Computed values

PET-MAD-S 1.6 (machine-learned potential) run on ScGaN2 (P2/m) finished: heat of formation = -1.18 eV/atom
MACE-MPA-0 (machine-learned potential) run on TiRhNi2 (I4/mmm) finished: GH = 89.65 GPa, polycrystalline Young's modulus (Hill) = 234.8 GPa, c11 = 290.5 GPa, c12 = 182.8 GPa, c13 = 158.5 GPa, c33 = 275.6 GPa
DFT-r2SCAN run on ScLa4 (R-3m), external pressure of 2 GPa finished: DOS within ~0.2 eV of EF = 1.461 states/eV per atom
r2SCAN+SOC run on Al2In4PSb5 (P3m1), biaxially strained by +3% in the (0001) plane (remark: doubtful: so small a gap may close between the k-points) finished: calculated band gap Eg = 0.02 eV
MACE-MPA-0 (machine-learned potential) run on GaPd2Sc (P6_3/mmc) finished: GH = 35.96 GPa, polycrystalline Young's modulus (Hill) = 97.37 GPa, c11 = 169.5 GPa, c12 = 88.01 GPa, c13 = 80.29 GPa, c33 = 164.9 GPa
DFT-PBEsol run on LiLa2CuO2S2 (P-4m2), +1.6% biaxial strain in the (100) plane, other dimensions held finished: strain energy = 4.908 meV per atom, avg. in-plane stress (+ = tension) = 2.873 GPa
DFT-HSE06 run on MnRb2I4 (I4/mmm) finished: lattice parameter a = 5.841 Å, lattice parameter c = 18.18 Å, density ρ = 3.928 g cm⁻³, mean distance to the closest neighbouring atom = 3.125 Å, shortest Rb–neighbor distance in the first coordination shell = 3.691 Å, d_max from Rb to its first coordination shell = 4.147 Å
DFT-r2SCAN run on IrRhZnAl (F-43m), -2.4% biaxial strain in the (110) plane finished: density ρ = 12.45 g cm⁻³, mean distance to the closest neighbouring atom = 2.522 Å, shortest Al–neighbor distance in the first coordination shell = 2.520 Å, d_max from Al to its first coordination shell = 2.603 Å, lattice strain perpendicular to the (110) planes = 1.772 %
DFT-PBEsol run on beta1-AlCu3, biaxially strained by +1% in the (111) plane finished: average volume per atom = 12.2 Å3/atom
DFT-PBEsol run on NiRhCaSi2 (I-4m2), [110] axis strained uniaxially by +2.4% finished: calculated band gap Eg = 0.00 eV
PET-OMat-S (machine-learned potential) run on Mg2ZnIn (Cmmm) finished: GH = 16.47 GPa, polycrystalline Young's modulus (Hill) = 43.56 GPa, Poisson's ratio from the Hill-averaged bulk and shear moduli = 0.323, polycrystalline P-wave velocity = 3.727 km/s, vt (polycrystal) = 1.907 km/s, ΘD (elastic) = 230.6 K
DFT-PBEsol run on 8H-SiC (P63mc), -0.5% biaxial strain in the (0001) plane finished: calculated band gap Eg = 1.62 eV [experiment: unstrained SiC (8H, P63mc): band gap = 2.86 eV (indirect, exciton gap)]